DFT results

Compound, Symmetry, Case, Theory, Remark, Cell volume per atom [Å³/atom]
MoFeGa, Imm2, FM configuration, r2SCAN, doubtful, 14
Zn3SSeTe, Imm2, -, r2SCAN, -, 23
Ta4Mo3, C2/m, "biaxial ε_∥ = +1%, (001) plane", MACE-MPA-0 (machine-learned potential), -, 17
CaMgAg2Au3, C2, -, HSE12s, -, 20